Calculated properties

We ran DFT (r2SCAN) on Eu5Ta4O15 (space group P-3m1) and found that its plasma frequency is 0.46 eV, its rms Fermi velocity is 0.88 ×10⁵ m/s, its resistivity times mean free path is 338 ×10⁻¹⁶ Ω m², its lowest plasma frequency is 0.24 eV, its highest plasma frequency is 0.53 eV and its resistivity times mean free path along best axis is 254 ×10⁻¹⁶ Ω m².